Q: What does RPA+ on r2SCAN's orbitals give for interstitial Zn (Zn_i) diffusion in bixbyite In2O3 (+2 charge state) (remark: this method missed its lab check)?
A: The E_mig for diffusion in three dimensions is 0.54 eV.

Task: estimate the HSE06 result for interstitial N (N_i) diffusion in rutile SnO2 (+3 charge state).
Answer: migration barrier along [0 0 1] 0.69 eV

Task: estimate the HSE06 result for V_Si-mediated Ge_Si diffusion in 4H-SiC (neutral, unpaired electrons: 2).
Answer: energy barrier for migration in at least the [2 1 0] direction 5.23 eV

Task: estimate the r2SCAN result for S migration by the interstitial mechanism in AlN (wurtzite, charge 0) (remark: this method missed its lab check).
Answer: E_mig for diffusion in three dimensions 1.33 eV